Calculated properties

* loss of one Cl atom from adsorbed MoOCl4 to the Mo(110) surface, leaving MoOCl3* and Cl*, at a C2H5 precoverage of 3.6 per nm², 1.12 nm² cell: harmonic transition-state theory on r2SCAN+rVV10//rev-vdW-DF2 (remark: the same calculation in rev-vdW-DF2 missed its lab check on clean surfaces' barriers; the layer rearranges into a higher form than its reference, and a lower one may exist; an adsorbed state may be short-lived; it may split as it lands; may be too fast, as any rise to the separated fragments isn't counted) log10 k_fwd (s⁻¹) at 200 °C 10.8, log10 k_fwd (s⁻¹) at 300 °C 11.1, log10 k_fwd (s⁻¹) at 400 °C 11.4
* c-[C(CHC)CH(O)CHCHCHCH]* + O* → c-[C(CHC)CH(O)CHCCHCH]* + OH* on Ru(10-11): harmonic transition-state theory on rev-vdW-DF2 (remark: this method missed its lab check on barriers) lg(kf/s⁻¹) at 200 °C, site-normalised, unit coverages -1.3, lg(kf/s⁻¹) at 300 °C, site-normalised, unit coverages 1.3, lg(kf/s⁻¹) at 400 °C, site-normalised, unit coverages 3.0, log10 of the site-normalized backward rate constant in s⁻¹ at unit coverages, 300 °C 5.5
* the reaction BHCl* → BH* + Cl* on Rh(211): harmonic transition-state theory on optB88-vdW//rev-vdW-DF2 (remark: the same calculation in rev-vdW-DF2 missed its lab check on barriers) log10 k_fwd (s⁻¹) at 200 °C 10.4, log10 k_fwd (s⁻¹) at 300 °C 10.8, log10 k_fwd (s⁻¹) at 400 °C 11.0, log10 of the site-normalized backward rate constant in s⁻¹ at unit coverages, 300 °C 4.1
* scission of surface-bound CH2NH2 into surface-bound CH2 and NH2 on the Al/Ni termination of NiAl(110): harmonic transition-state theory on r2SCAN+rVV10//rev-vdW-DF2 (remark: the same calculation in rev-vdW-DF2 missed its lab check on barriers) log10 k_fwd (s⁻¹) at 200 °C 1.5, log10 k_fwd (s⁻¹) at 300 °C 3.7, log10 k_fwd (s⁻¹) at 400 °C 5.2, log10 of the site-normalized backward rate constant in s⁻¹ at unit coverages, 300 °C 3.2
* step in which adsorbed Ir(CH2CHCH2)3 and adsorbed O react to give adsorbed Ir(CH2CHCH2)2(CH2CCH2) and adsorbed OH on Ir(111): harmonic transition-state theory on RPBE//rev-vdW-DF2 (remark: a lower path, on which other bonds change too, may exist) lg(kf/s⁻¹) at 200 °C, site-normalised, unit coverages 0.7, lg(kf/s⁻¹) at 300 °C, site-normalised, unit coverages 2.8, lg(kf/s⁻¹) at 400 °C, site-normalised, unit coverages 4.4, log10 of the site-normalized backward rate constant in s⁻¹ at unit coverages, 300 °C -9.4